Formula; Space group; Theory; Result
monoclinic Sc2Ti4O11; No. 12; HSE06; mean nearest-neighbour (NN) distance of scandium for a coordination number of 6 2.173 angstrom
monoclinic CuScW2O8; No. 15; HSE06; mean nearest-neighbour (NN) distance of scandium for a coordination number of 6 2.115 angstrom
monoclinic Y2ScIn3Se6; No. 12; r²SCAN; "mean nearest-neighbour (NN) distance of scandium for a coordination number of 6 2.754 angstrom; mean nearest-neighbour (NN) distance of yttrium for a coordination number of 6 2.867 angstrom"
ScInSb2Se6; Pm; r²SCAN+D3(BJ); "mean nearest-neighbour (NN) distance of scandium for a coordination number of 6 2.733 angstrom; mean nearest-neighbour (NN) distance of indium for a coordination number of 6 2.785 angstrom"
monoclinic YScNb2O8; No. 3; HSE06; "mean nearest-neighbour (NN) distance of scandium for a coordination number of 6 2.148 angstrom; mean nearest-neighbour (NN) distance of yttrium for a coordination number of 6 2.261 angstrom"